formula & functional & result \\
\hline
rhombohedral BiAlO3(11-20) with a cubic ZnS(110) overlayer & r²SCAN+rVV10 & minimum interfacial distance 1.95 Å \\
rhombohedral InSe(0001) with an orthorhombic Y3Ge4(001) overlayer & r²SCAN+rVV10 & minimum interfacial distance 2.88 Å; potential step due to the interface dipole -1.99 eV \\